Y5V2O12 (space group C2/m) / r2SCAN+U / electron mass (along b) 1.2 m_e
tetragonal Ti2ZnIn (space group P4/mmm) / r²SCAN / volume 17.4 Å³ per atom
monoclinic CsHBrF (space group Pm) / r2SCAN+rVV10 / field gradient Vzz (F) 19.0 ×10²¹ V/m² / field gradient's asymmetry (F) 0.07
orthorhombic La2Rh3Sn5 (space group Ibam) / r²SCAN / elastic constant (C44) 55.4 GPa / elastic constant (C55) 32.0 GPa / elastic constant (C66) 42.6 GPa
cubic FeCoIrAl (space group F-43m) / r²SCAN / mean Bader charge (Fe) 0.63 e / mean Bader charge (Co) -0.32 e / mean Bader charge (Ir) -2.41 e / mean Bader charge (Al) 2.10 e
tetragonal ScTiTaO6 (space group P42nm) / r²SCAN / r2SCAN gap without the coupling 2.76 eV
Na3PaSn2Se6 (space group C2/m) / r2SCAN+rVV10 / energy above hull 2 meV/atom / cohesive energy 3.96 eV/atom / density 5.34 g/cm³ / formation energy with spin-orbit coupling -1.177 eV/atom
BiWO4F (space group C2/m) / r2SCAN with spin–orbit coupling / valence spin splitting 0.00 meV / valence spin splitting coefficient α 0.00 eV Å / conduction spin splitting 0.00 meV / conduction spin splitting coefficient α 0.00 eV Å